Compound	Space group	System	Theory	Remark	Result	observed
orthorhombic Mg4YSc3Ir2	Amm2	-1.5% biaxial strain in the (010) plane	r²SCAN	doubtful: two programs disagree under PBEsol	lattice constant c 21.01 Å	-
Te2SeSO8	Cm	+3% biaxial strain in the (010) plane	r²SCAN	doubtful: two programs disagree under PBEsol	lattice constant c 4.602 Å	-
tetragonal MgMnNi4Au2N2	I4/mmm	-2% biaxial strain in the (100) plane	r²SCAN	not the ground state	lattice constant c 7.874 Å; density 10.63 g/cm³; mean distance to the nearest neighbour 2.066 Å; shortest distance from N to its first shell of neighbours 1.885 Å; longest distance from N to its first shell of neighbours 2.051 Å; strain normal to the (100) plane 1.917 %	-
rhombohedral InCoF6	R-3	-	r²SCAN	-	lattice constant c 13.90 Å; density 4.566 g/cm³; mean distance to the nearest neighbour 1.932 Å	-
tetragonal WRu3Al2	P4/mmm	-1% biaxial strain in the (100) plane	r²SCAN	-	lattice constant c 9.022 Å; density 10.95 g/cm³; mean distance to the nearest neighbour 2.591 Å; shortest distance from Al to its first shell of neighbours 2.551 Å; longest distance from Al to its first shell of neighbours 3.112 Å; strain normal to the (100) plane 1.048 %	-
SnSiO4	I-4	at 2.5 GPa	r²SCAN	doubtful	lattice constant c 7.729 Å	-
La3CuSnSe7	P63	-4.5% uniaxial strain along [11-20]	r²SCAN	-	lattice constant c 6.709 Å; density 5.987 g/cm³; mean distance to the nearest neighbour 2.574 Å; shortest distance from Sn to its first shell of neighbours 2.528 Å; longest distance from Sn to its first shell of neighbours 2.548 Å; mean transverse strain 2.205 %	unstrained La3CuSnSe7 (hexagonal, P63): a = 10.721, c = 6.277 Å, density 6.1208 g/cm³ (calculated from X-ray cell)
SrHg3Ga	I4mm	-0.75% uniaxial strain along [100]	r²SCAN	-	lattice constant c 11.45 Å; density 9.952 g/cm³; mean distance to the nearest neighbour 2.830 Å; shortest distance from Sr to its first shell of neighbours 3.526 Å; longest distance from Sr to its first shell of neighbours 3.789 Å; mean transverse strain 0.218 %	-
Ba2Cu2In	Immm	-	GGA-PBEsol	doubtful	lattice constant c 9.794 Å; mean distance to the nearest neighbour 2.928 Å	-
rhombohedral Lu2Al2GaN5	R-3m	-3.6% uniaxial strain along [1-100]	r²SCAN	-	lattice constant c 37.77 Å; density 8.696 g/cm³; mean distance to the nearest neighbour 2.072 Å; shortest distance from N to its first shell of neighbours 2.022 Å; longest distance from N to its first shell of neighbours 2.299 Å; mean transverse strain 1.148 %	-
tetragonal V2Sn	I4/mmm	-1% biaxial strain in the (100) plane	r²SCAN	-	lattice constant c 8.790 Å; density 7.870 g/cm³; mean distance to the nearest neighbour 2.637 Å; shortest distance from Sn to its first shell of neighbours 2.770 Å; longest distance from Sn to its first shell of neighbours 2.817 Å; strain normal to the (100) plane 1.050 %	-
wurtzite GaN	P63mc	+2% biaxial strain in the (10-10) plane	r²SCAN	-	lattice constant c 5.298 Å; density 5.914 g/cm³; mean distance to the nearest neighbour 1.956 Å; shortest distance from Ga to its first shell of neighbours 1.956 Å; longest distance from Ga to its first shell of neighbours 1.985 Å; strain normal to the (10-10) plane -1.190 %	GaN (wurtzite, P63mc): a = 3.189, c = 5.186 Å (single crystal, 5e+19 carriers per cm³, 298 K, high-pressure grown platelets); unstrained GaN (P63mc): density 6.11 g/cm³